When a sheet of VMn3O8 (R-3m) (1 layer) is calculated with PBE+D3(BJ), the magnetic moment is 0.83 μ_B/atom.

When a sheet of titanium ditelluride is calculated with rSCAN, the density of states within about 0.4 eV of the Fermi energy is 0.370 states/eV per atom.

We ran rev-vdW-DF2 on a neutral W-on-Te antisite defect (W_{Te}) (next to 3 W) in niobium tungsten telluride NbWTe₄ (No. 187) (24 atoms/cell) and found that its density of states within about 0.4 eV of the Fermi energy is 0.602 states/eV per atom.

When the barium strontium fluoride BaSrF₄ (No. 166) is calculated with revTPSS (remark: doubtful), the orientationally averaged effective hole mass (harmonic average) is 3.863 mₑ.

When Bi2S3 (C2/m) is calculated with PBE0, the calculated bandgap is 1.77 eV. As measured, Bi2S3 (phase not stated) has a band gap of 1.3 eV (direct, approximate).

We ran DFT (LDA) on the (101) facet of Cu₂GeSe₄ (No. 121) (9.5 Å thick) (remark: doubtful: it includes the strain energy of another functional's geometry) and found that its surface energy per unit area is 0.46 J/m2.

When a neutral Li-site vacancy (V_{Li}) in lithium nitrate (No. 167) (30 atoms/cell) is calculated with DFT-r2SCAN, the average nearest-neighbor outward relaxation at the defect site is 0.092 Å and the largest atomic shift in the host crystal is 0.127 Å.

When the (101) facet of nickel thallium selenide Ni₂TlSe₂ (No. 139) (11.0 Å thick) is calculated with DFT-PBEsol, the surface energy per unit area is 0.47 J/m2.